Computed values

| Formula | Space group | System | Theory | Result |
|---|---|---|---|---|
| Pt₄CuAgGa₂ | Cmmm, #65 | - | vdW-DF3-opt2 | density of electronic states g(E) within roughly 0.4 eV on either side of the Fermi level 0.258 states/eV per atom |
| W₂TiMoSe₈ | Pmm2, #25 | +2.25% [010]/[100] shear strain | r²SCAN | density of electronic states g(E) within roughly 0.4 eV on either side of the Fermi level 0.293 states/eV per atom |
| Zr₆CO₅ | P4/mmm, #123 | - | GGA-PBEsol | density of electronic states g(E) within roughly 0.4 eV on either side of the Fermi level 0.327 states/eV per atom; G_VRH 105.6 GPa; Hill-averaged Young's modulus 267.0 GPa; C11 400.1 GPa; C12 199.8 GPa; C13 80.51 GPa |
| BaLaZn₂In₂ | P3̄m1, #164 | - | r²SCAN | density of electronic states g(E) within roughly 0.4 eV on either side of the Fermi level 0.420 states/eV per atom; frequency of the highest optical mode at Γ in the computed cell 160.9 cm⁻¹ |
| LaAgPt₂Tl₂ | Cccm, #66 | - | r²SCAN | density of electronic states g(E) within roughly 0.4 eV on either side of the Fermi level 0.611 states/eV per atom |
| V₂MoCr | Cmmm, #65 | - | vdW-DF2 | density of electronic states g(E) within roughly 0.4 eV on either side of the Fermi level 1.022 states/eV per atom |
| Sc4As3S | Cmmm | - | WC | density of electronic states g(E) within roughly 0.4 eV on either side of the Fermi level 0.272 states/eV per atom |
| Sc₃Ru₂Ni | P4/mmm, #123 | - | mBEEF | density of electronic states g(E) within roughly 0.4 eV on either side of the Fermi level 0.495 states/eV per atom |